Calculated properties

an N dangling bond (backed by two Si) with S in place of the N near the interface of SiO2 on Si3N4, 4.4 Å into the amorphous Si3N4 from interface 1
functional: HSE06
remark: one site in one model; not checked against measurements
passivation reaction energy (negative if exothermic) exchanging atoms with orthorhombic S8 and N2 molecules (Fermi level at mid-gap of amorphous Si3N4): -0.65 eV